DFT results

- BaSrPd2Zn2 [P-3m1], Au substituting for Zn, 1 in 8: BEEF-vdW (remark: doubtful) density of states within about 0.4 eV of the Fermi level 0.394 states/eV per atom
- Pd3As [P1], neutral As-on-Pd antisite (14-fold site), 32-atom cell, Pd-rich: r2SCAN formation energy 2.97 eV
- F6NiPb [R-3]: r2SCAN+rVV10 largest spin moment on one atom 1.743 μB
- Br3SnTl [R3c], point defect Cs_{Tl}, 1 out of 6: PBEsol lattice constant a 7.973 Å, lattice constant c 19.85 Å, mean distance from the doped site to its 6 nearest neighbours 3.690 Å, change in volume per atom 0.733 %
- CuF4Pb [C2/m], (010) slab, film 11.5 angstroms in thickness: PBEsol magnetic moment 0.17 μB per atom
- HfNi2Ga [Fm-3m], (110) surface, 6.4 Å film: SevenNet-l3i5 (machine-learned potential) surface energy 1.32 J/m²
- AsCaCu2Sb [P3m1]: r2SCAN lattice constant a 4.027 Å, lattice constant c 7.541 Å, density 5.705 g/cm³, mean distance to the nearest neighbour 2.528 Å, mean distance from Sb to its 4 nearest neighbours 2.600 Å
- ordered AgSbSe2.5S0.5 [Cm]: r2SCAN volume 27.3 Å³ per atom
- B2MgS4 [I4/m], (100) slab, film 13.5 angstroms in thickness: r2SCAN surface energy 0.35 J/m²
- ordered Si0.5Ge0.25Sn0.25 [P3m1], point defect Sb_{Sn} (next to 3 Ge and 1 Si), 1 out of 12: HSE06 computed widest gap near the Fermi level 0.259 eV, computed gap between filled and empty levels 0.000 eV
- Co2PdSi2 [P4/mbm], (100) slab, film 13.2 angstroms in thickness: r2SCAN-L (remark: doubtful: it includes the strain energy of another functional's geometry) surface energy 2.16 J/m²
- AgF2Rb [R-3m], (11-20) slab, film 12.3 angstroms in thickness: HSE06 ionization energy 5.90 eV
- MoNb5Ti2 [I4/mmm], point defect W_{Nb} (14-fold site), 1 out of 20: r2SCAN+SOC (remark: doubtful: it includes the strain energy of another functional's geometry) substitution energy 0.04 eV
- Co2IrNi, film with its surfaces parallel to the (11-20) planes, ca. 8 Å thick: TM density of states within about 0.2 eV of the Fermi level 1.149 states/eV per atom, spin polarisation near the Fermi level -49.36 %, largest spin moment on one atom 2.026 μB
- Co4Zn [I4/m], (110) surface, 3.9 Å film: MACE-MPA-0 (machine-learned potential) surface energy 2.41 J/m²
- FeGa6Ni [Pmn2_1]: r2SCAN (remark: doubtful: it includes the strain energy of another functional's geometry) energy of mixing from NiGa3 and FeGa3 in the P42/mnm structure -6.561 meV/atom
- ordered Hg0.2Zn0.8S0.4Te0.6 [Cm], (010) slab, film 8.3 angstroms in thickness: HISS+SOC computed band gap 2.69 eV
- Au4Cu [I4/mmm], (001) slab, film 9.7 angstroms in thickness: PBEsol work function 5.23 eV
- Ag2Ca3Zn [P4/mmm], point defect Sc_{Ca} (next to 4 Ag and 4 Zn), 1 out of 12: r2SCAN lattice constant a 3.647 Å, lattice constant c 10.97 Å, mean distance from the doped site to its 8 nearest neighbours 2.914 Å, change in volume per atom -2.155 %
- SnGe4C [I-4m2], (100) surface, 3.8 Å film, hydrogen-capped: PBEsol+D3(BJ) ionization energy 4.03 eV
- CoGeO3 (cobalt metagermanate) [C2/c], (001) slab, film 7.4 angstroms in thickness: PET-OMat-S (machine-learned potential) surface energy 1.13 J/m²
- NiSi (nickel monosilicide) [Pmmn], point defect Bi_{Si}, 1 out of 16: BLYP density of states within about 0.4 eV of the Fermi level 0.356 states/eV per atom
- Cd4Mg2PTe7Zn2 [Cm], short dopant–dopant distance: PBEsol (remark: doubtful: the reference from which the result counts may be unsound) interaction energy of the pair (negative for attraction) -0.177 eV
- Au3Cu5 [Cmmm]: r2SCAN volume 13.9 Å³ per atom